First-principles data

Formula	Space group	Case	Theory	Distance from the Ag atom to its nearest neighbour, N (charge -1) [Å]	Displacement of the Ag atom from the lattice site (charge -1) [Å]	Distance from the Ag atom to its nearest neighbour, N (charge -2) [Å]	Displacement of the Ag atom from the lattice site (charge -2) [Å]
Al3N4Y	No. 8	silver at the aluminum position, ordered alloy, Wyckoff position 2a, coordinated by 4 N at an average distance of 1.96 Å	HSE06	2.22	0.07	2.27	0.14